r2SCAN+rVV10 run on AgFeSe₂ (space group Pmc2₁) finished: electron density-of-states effective mass = 6.25 m0, lightest principal electron mass = 1.41 m0, largest principal value of the conduction-band effective mass tensor = 15.85 m0, vertical energy gap from the conduction band edge to the next band up = 0.00 eV, m*_DOS,h = 0.98 m0, effective hole mass mh* along the direction of smallest mass = 0.59 m0
DFT-r2SCAN run on LiSbSi₂O₆ (space group C2/c) finished: net magnetic moment μ = 0.0 μ_B/atom
r2SCAN+rVV10 run on CaPb₂Cl₆ (space group I4/mmm) finished: ΔHf = -1.9 eV atom⁻¹
DFT-HSE06 run on LaSi2P6 (space group Cmc21) finished: calculated bandgap = 1.4 eV